Computed values

uncovered (111) face of copper, P atom (bonded to 3 C, and to Cu of the surface) of intact adsorbed PMe3, at a coverage of 1.14/nm² / r2SCAN ΔSCF on r2SCAN+rVV10 geometries (remark: not checked against measurements) / core-level P 2p3/2 binding-energy shift (relative to P bonded to 3 C in gaseous PMe3, after adding the adsorbate-free surface's work function): -0.07 eV / initial-state part of the P 2p3/2 shift (relative to P bonded to 3 C in gaseous PMe3, after adding the adsorbate-free surface's work function): 2.49 eV / final-state (screening) part of the P 2p3/2 shift (relative to P bonded to 3 C in gaseous PMe3, after adding the adsorbate-free surface's work function): -2.56 eV
a-Al2O3 with F coverage of 7.2 nm⁻², P atom (bonded to 3 H, and to Al of the surface) of intact adsorbed PH3, at a coverage of 0.90/nm² / PBEsol ΔSCF on r2SCAN+rVV10 geometries (remark: not checked against measurements; one small patch, and a learned potential made the glass; the surface is metastable, as it has a lower form) / shift in P 2p3/2 core ionisation energy relative to phosphorus attached to 3 H in PH3 gas: 1.28 eV
p(2×2) asymmetric-dimer reconstruction of clean Si(100), P atom (bonded to 2 Si of the surface) of reacted PCl3 (split into P (on Si) and 3 × Cl (on Si)), at a coverage of 0.85/nm² / PBEsol ΔSCF on r2SCAN+rVV10 geometries (remark: not checked against measurements; other products may be lower) / shift in P 2p3/2 core ionisation energy relative to phosphorus attached to 3 Cl in PCl3 gas: -6.54 eV